Calculated properties

Formula; Symmetry; Theory; Result
Sc1 Zr1; P4/mmm; r2SCAN meta-GGA; ΔHf 0.06 eV atom⁻¹
LaGdAc2O6; C2/m; r2SCAN meta-GGA; energy by which FM order is favored over the best competing order -0.8 meV per magnetic atom